Calculated properties

Task: estimate the HSE06 result for KCsS (P42/mmc, tetragonal) (lattice fixed to that of CsRbS).
Answer: lowest optical phonon at the zone centre (negative if imaginary) 34.79 cm⁻¹

Q: What does GW (G₀W₀@r2SCAN) give for Ga2O3 (Pbcn)?
A: The theoretical band gap is 4.66 eV.
Measurements on Ga2O3 (monoclinic, C2/m) find a band gap of 4.9 eV.

Q: What does HSE06 give for WNbS2Te2 (P3m1, trigonal)?
A: The theoretical band gap is 0.00 eV.

Task: estimate the HSE06 result for aluminum niobate (AlNbO4) (I41md, tetragonal) (remark: doubtful: it includes the strain energy of another functional's geometry).
Answer: energy relative to the C2/m structure 77.21 meV/atom

Task: estimate the HSE06 result for ZnGa2SiP4 (I-42m).
Answer: highest zone-centre vibration of the computed cell 482.7 cm⁻¹

Q: What does PET-OMAD-S (machine-learned potential) give for inverse perovskite AlSc3N?
A: The bulk modulus is 108 GPa.

Q: What does PBEsol give for hcp ruthenium (uniaxially strained by -1% along [1-100]) (remark: doubtful: the k-mesh, or the interpolation on it, may be too coarse)?
A: The lowest optical phonon at the zone centre (negative if imaginary) is 198.6 cm⁻¹.

Q: What does r2SCAN give for Sn2AuSb (R-3m, rhombohedral) (under biaxial strain of +3% in the (0001) plane, other dimensions fixed)?
A: The density of states within about 0.2 eV of the Fermi level is 0.435 states/eV per atom, the mean Fermi velocity is 9.646 10⁵ m/s, the energy relative to the unstrained cell is 18.25 meV/atom and the mean in-plane stress, positive in tension is 3.604 GPa.

Q: What does WC give for GaZn2Pt (P4/mmm, tetragonal)?
A: The volume is 14.7 Å³/atom.

Task: estimate the HSE06 result for Rb2TeO3 (P321) (on the lattice of Cs2TeO3).
Answer: theoretical band gap 4.74 eV

Task: estimate the PBEsol result for Cu2BaS2 (I41/amd, tetragonal).
Answer: static dielectric constant 14.0

Q: What does PBEsol give for Al8Pt3Ni (Pm-3m, cubic)?
A: The formation energy is -0.77 eV/atom.